First-principles data

When CeNiRhSi2 in P4/nmm is calculated with DFT (r2SCAN), the Vzz at the Ni nucleus is -0.69 ×10²¹ V/m², the Ni quadrupolar asymmetry parameter ηQ is 0.16, the absolute value of the nuclear quadrupole coupling constant of nickel is 2.71 MHz, the highest Ni NQR frequency is 1.36 MHz, the Vzz at the Rh nucleus is -1.36 ×10²¹ V/m² and the Rh quadrupolar asymmetry parameter ηQ is 0.24.